First-principles data

formula & space group & system & theory & remark & result \\
\hline
RbNaS & P4/nmm & (100) slab, film thickness 11.6 Å & WC & - & E_vac − E_CBM 1.77 eV \\
Ba2IrPdIn4 & Amm2 & (010) surface, 9.0 Å film & HSE06 hybrid DFT & doubtful: it includes the strain energy of another functional's geometry & surface formation energy 0.83 J m⁻² \\
wolframite-type iron(II) molybdate & - & (110) slab, film thickness 10.7 Å & GGA-PBEsol & - & WF 5.38 eV \\
CeSn₃S₈ & Pm-3m & - & HSE06 hybrid DFT & - & calculated band gap 0.00 eV \\
gallium orthoarsenate & C222₁ & (110) slab, film thickness 15.0 Å & LAK & - & E_vac − E_CBM 4.91 eV \\
Hf₃TaS₂Te₅Se & Pm & - & DFT-LDA & doubtful: it includes the strain energy of another functional's geometry & E_form -0.93 eV atom⁻¹ \\
SrAcO₂I & I4mm & - & GGA-PBEsol & - & mean atomic volume 24.8 Å³/atom \\
Nb₃IrPt₂ & P4/mmm & (110) slab, film thickness 6.0 Å & vdW-DF-C09 & - & WF 4.23 eV \\
BeZn3SeTe3 & Cm & (010) surface, 4.1 Å film & HISS & - & calculated smallest direct gap 4.123 eV \\
Ti₃Rh₆Sn₂Ge & Immm & - & r2SCAN+SOC & - & N(E) within ~0.4 eV of EF 0.489 states/eV per atom; mixing enthalpy with respect to I4/mmm TiRh₂Sn and I4/mmm TiRh₂Ge 1.997 meV/atom \\
CaS₂O₆ & R3 & nanosheet, 1 monolayer & DFT-LDA & - & E_form -1.95 eV atom⁻¹ \\
In₅NP₃As & R3m & (11-20) slab, film thickness 4.1 Å & HSE06 hybrid DFT & - & calculated smallest direct gap 2.435 eV \\
Y₆RuIn₂ & P31m & substitutional Cd impurity at the In site, substituted fraction x = 1/6 & GGA-PBEsol & - & substitution energy 0.59 eV \\
Sc₂PdAg & P4/mmm & (110) slab, film thickness 9.4 Å & DFT-LDA & - & WF 3.71 eV \\
YAgSe₂ & P-42₁m & (100) slab, film thickness 6.6 Å & GGA-PBEsol & - & E_vac − E_CBM 4.05 eV \\
antifluorite dimagnesium carbide & - & substitutional Pd impurity at the Mg site, 2.5% Pd-doped & r2SCAN meta-GGA & - & total magnetic moment per cell 2 Bohr magnetons; maximum local spin moment 0.395 Bohr magnetons \\